At the r2SCAN+rVV10 level, NaGaTe2 (P3m1) shows a D_calc of 4.63 g/cm3, a formation energy ΔE_cp relative to the most competing phases of 197 meV per atom, a cohesive energy of the solid of 2.80 eV atom⁻¹ and a N(E_F) of 0.16 per eV per atom.
At the HSE06 level, Co3IrGe3Sb6Te3 (R-3) shows a theoretical minimum direct band gap of 0.83 eV.